Computed values

When a neutral Br antisite on the Sb site in Br3Ca3Sb (Pm-3m, #221) (28-site supercell) is calculated with r2SCAN+D4, the net spin magnetization integrated over the cell is 0.077 Bohr magnetons and the largest local spin magnetic moment μ_spin is 0.003 Bohr magnetons.
We ran PBEsol on Ag substituting for Ca in Sr3CaF8 (I4/mmm) (1 in 4) and found that its net spin magnetization integrated over the cell is 1 Bohr magnetons and its largest local spin magnetic moment μ_spin is 0.551 Bohr magnetons.
We ran HSE06 on Sr substituting for Co (site 3 of 3) in Co3TeO6 (R3) (1 in 12) (remark: not the ground state) and found that its net spin magnetization integrated over the cell is 33 Bohr magnetons and its largest local spin magnetic moment μ_spin is 2.695 Bohr magnetons.
When a neutral missing I atom (6-fold site) in ordered Cs0.5Li0.5I (P4/nmm, #129) (64-site supercell) is calculated with PBEsol, the net spin magnetization integrated over the cell is 1 Bohr magnetons and the largest local spin magnetic moment μ_spin is 0.111 Bohr magnetons.
When Fe substituting for Ru in BaLaNiRuO6 (I-4) (1 in 4) is calculated with BEEF-vdW, the net spin magnetization integrated over the cell is 19.91 Bohr magnetons and the largest local spin magnetic moment μ_spin is 2.635 Bohr magnetons.
We ran r2SCANh on a neutral missing Si atom (site 1 of 2) in Ge7Si4Sn3 (R3, #146) (28-site supercell) (remark: doubtful) and found that its net spin magnetization integrated over the cell is 2 Bohr magnetons.
We ran r²SCAN on I substituting for Se (site 2 of 3) in Y3CuSiSe7 (P63) (1 in 14) (remark: doubtful) and found that its net spin magnetization integrated over the cell is 0.376 Bohr magnetons and its largest local spin magnetic moment μ_spin is 0.071 Bohr magnetons.
We ran r2SCAN+rVV10 on Ni substituting for Zn (site 1 of 3) in MgZn5O6 (P-4m2) (1 in 20) and found that its net spin magnetization integrated over the cell is 2 Bohr magnetons and its largest local spin magnetic moment μ_spin is 1.640 Bohr magnetons.
We ran r²SCAN on Sr substituting for Ba (10-fold site) in Ba2V3O9 (P21) (1 in 4) and found that its net spin magnetization integrated over the cell is 2 Bohr magnetons and its largest local spin magnetic moment μ_spin is 0.767 Bohr magnetons.
We ran WC on the neutral B self-interstitial in AsBO5Pb (P31, #144) (24-site supercell) and found that its net spin magnetization integrated over the cell is 1 Bohr magnetons and its largest local spin magnetic moment μ_spin is 0.214 Bohr magnetons.
We ran r2SCAN+D3(BJ) on Cl at the S position (next to 2 Pd and 1 Pt) in PdPtS4 (C2/m, #12) (sublattice concentration 1/24) and found that its net spin magnetization integrated over the cell is 1 Bohr magnetons and its largest local spin magnetic moment μ_spin is 0.187 Bohr magnetons.
We ran BEEF-vdW on a neutral missing Bi atom in a sheet of Bi2F8Ni (33-site supercell) and found that its net spin magnetization integrated over the cell is 7 Bohr magnetons and its largest local spin magnetic moment μ_spin is 1.840 Bohr magnetons.
When Nb substituting for Sb in SnSb2Te4 (R-3m) (1 in 8) is calculated with LDA, the net spin magnetization integrated over the cell is 1.995 Bohr magnetons and the largest local spin magnetic moment μ_spin is 1.271 Bohr magnetons.
When As at the Ge position (site 4 of 5) in Ge5Sn (P63mc, #186) (sublattice concentration 1/40) is calculated with PBEsol (remark: doubtful: the moment doesn't fit the electron count, so bands are partly filled on this k-mesh), the net spin magnetization integrated over the cell is 0.526 Bohr magnetons and the largest local spin magnetic moment μ_spin is 0.028 Bohr magnetons.
When a neutral missing N atom (site 3 of 3) in ClN3Pb (P21/m, #11) (40-site supercell) is calculated with r²SCAN, the net spin magnetization integrated over the cell is 1 Bohr magnetons and the largest local spin magnetic moment μ_spin is 0.159 Bohr magnetons.
We ran AM05 on Cd at the In position (site 1 of 2) in monoclinic indium vanadate (C2/m, #12) (sublattice concentration 1/4) and found that its net spin magnetization integrated over the cell is 1 Bohr magnetons and its largest local spin magnetic moment μ_spin is 0.314 Bohr magnetons.
We ran PBEsol on S at the Cl position in AgCl2Li (I-42d, #122) (sublattice concentration 1/16) and found that its net spin magnetization integrated over the cell is 1 Bohr magnetons and its largest local spin magnetic moment μ_spin is 0.328 Bohr magnetons.
We ran r²SCAN on Mn at the Cd position in stannite-type CdCu2SnTe4 (sublattice concentration 1/4) and found that its net spin magnetization integrated over the cell is 4.999 Bohr magnetons and its largest local spin magnetic moment μ_spin is 4.487 Bohr magnetons.
We ran LDA on Ge substituting for Cu in chalcopyrite CuBSe2 (I-42d) (1 in 10) and found that its net spin magnetization integrated over the cell is 0.926 Bohr magnetons and its largest local spin magnetic moment μ_spin is 0.500 Bohr magnetons.
We ran PBEsol on Y at the Ba position in BaHIO (Pnma, #62) (sublattice concentration 1/8) and found that its net spin magnetization integrated over the cell is 0.986 Bohr magnetons.
We ran GAM on As at the S position (site 2 of 3) in Ba2S8Sn3 (C2/m, #12) (sublattice concentration 1/16) and found that its net spin magnetization integrated over the cell is 1 Bohr magnetons and its largest local spin magnetic moment μ_spin is 0.377 Bohr magnetons.
When Pd at the Al position in zinc aluminate spinel (Fd-3m, #227) (sublattice concentration 1/8) is calculated with r²SCAN, the net spin magnetization integrated over the cell is 1 Bohr magnetons and the largest local spin magnetic moment μ_spin is 0.577 Bohr magnetons.
When a neutral missing Te atom (site 3 of 4) in Mo3Se4Te4V (P3m1, #156) (36-site supercell) is calculated with r2SCAN+rVV10, the net spin magnetization integrated over the cell is 3.001 Bohr magnetons and the largest local spin magnetic moment μ_spin is 1.118 Bohr magnetons.
When N at the O position (site 2 of 5) in HfLuO5Sc (Cmc21, #36) (sublattice concentration 1/20) is calculated with PBEsol, the net spin magnetization integrated over the cell is 1 Bohr magnetons and the largest local spin magnetic moment μ_spin is 0.527 Bohr magnetons.
We ran r²SCAN on a neutral missing Cr atom in CrFeGeRu (R3m, #160) (32-site supercell) (remark: doubtful) and found that its net spin magnetization integrated over the cell is 1.926 Bohr magnetons and its largest local spin magnetic moment μ_spin is 2.489 Bohr magnetons.
When Ca at the K position in KTaO3 (potassium tantalate) (C2/c, #15) (sublattice concentration 1/8) is calculated with r²SCAN, the net spin magnetization integrated over the cell is 1 Bohr magnetons and the largest local spin magnetic moment μ_spin is 0.209 Bohr magnetons.
We ran PBEsol on Ti at the Bi position (site 1 of 2) in Bi2O7Sr2 (Imma, #74) (sublattice concentration 1/8) and found that its net spin magnetization integrated over the cell is 1 Bohr magnetons and its largest local spin magnetic moment μ_spin is 0.576 Bohr magnetons.
We ran r2SCAN+D3(BJ) on Ti substituting for In in InAlSe3 (Cc) (1 in 6) and found that its net spin magnetization integrated over the cell is 1 Bohr magnetons and its largest local spin magnetic moment μ_spin is 0.840 Bohr magnetons.
When Te at the Ta position in Ta2O5 (tantalum pentoxide) (Cmmm, #65) (doped with 12.5% tellurium) is calculated with HSE06 (remark: doubtful), the net spin magnetization integrated over the cell is 0.000 Bohr magnetons and the largest local spin magnetic moment μ_spin is 0.000 Bohr magnetons.
When Mn at the In position in hexagonal indium nitride (sublattice concentration 1/18) is calculated with LDA, the net spin magnetization integrated over the cell is 3.926 Bohr magnetons and the largest local spin magnetic moment μ_spin is 3.661 Bohr magnetons.
When a neutral missing Mg atom in MgTe3Zn2 (Cmc21, #36) (24-site supercell) is calculated with r²SCAN (remark: doubtful: the moment doesn't fit the electron count, so bands are partly filled on this k-mesh), the net spin magnetization integrated over the cell is 1.318 Bohr magnetons and the largest local spin magnetic moment μ_spin is 0.187 Bohr magnetons.
We ran PBEsol on Cu substituting for Cd (next to 3 S and 1 Se) in MgCd3S3Se (P1) (1 in 12) (remark: doubtful: the moment doesn't fit the electron count, so bands are partly filled on this k-mesh) and found that its net spin magnetization integrated over the cell is 0.679 Bohr magnetons and its largest local spin magnetic moment μ_spin is 0.221 Bohr magnetons.